M-phase (P21/c) Hf0.5Zr0.5O2 (111) film with 5 layers of metal ions and vacuum on both sides, Hf and Zr on alternating planes, each surface covered with 2 H2O per 49 Å² cell
functional: one-shot HSE06 on r2SCAN+rVV10 orbitals and geometries
remark: not checked against measurements; sensitive to the arrangement of H; the k-mesh can miss a band edge
electron affinity from the bulk band edge for the surface with the higher vacuum level: 2.16 eV
bulk-based EA of the surface with the lower E_vac: 2.12 eV

T-phase (P42/nmc) ZrO2 (101) film with 5 layers of metal ions and vacuum on both sides, 1 adsorbed HF per face per 45 Å² surface unit cell, indices based on a 3.6 × 3.6 × 5.2 Å unit cell
functional: one-shot HSE06 on r2SCAN+rVV10 orbitals and geometries
remark: not checked against measurements; sensitive to the arrangement of H; the k-mesh can miss a band edge
electron affinity E_vac − E_C (bulk E_C, avg. of both faces): 2.75 eV

substrate-free HfO2 film 6 cation layers thick, cut parallel to the (100) plane of the antipolar Pbca crystal, orientation given for a 10.0 × 5.2 × 5.0 Å bulk cell, top and bottom each with 2 × (O exchanged for 2 F) per 26 Å²
functional: HSE06 on r2SCAN+rVV10 geometries
remark: not checked against measurements; the k-mesh can miss a band edge
electron affinity E_vac − E_C (bulk E_C, avg. of both faces): 2.59 eV